Crystal; Symmetry; Case; Functional; Percentage of magnetic-ion-derived states at the poorer edge of the DMFT gap Eg, reported as 0 if Eg is zero or set by a wide band [%]
LiTi4O8; No. 8; double counting: fixed, kelvin: 600; r²SCAN+DMFT at 600 K with a fixed double counting; 0.00